DFT results

dried a-SiO2 slab with a free OH coverage of 1.4 nm⁻² and strained Si exposed at the surface, C atom (bonded to 2 H and 2 C; C-C 1.52 to 1.53 Å) of intact adsorbed BuOH, adsorption density 0.69 nm⁻² by HSE06 ΔSCF on r2SCAN+rVV10 geometries (remark: not checked against measurements; one small patch, and a learned potential made the glass; the surface is metastable, as it has a lower form) => core-level C 1s binding-energy shift (relative to C bonded to 2 H and 2 C in gaseous BuOH, 1.52 and 1.52 Å from its heavy neighbours) 0.38 eV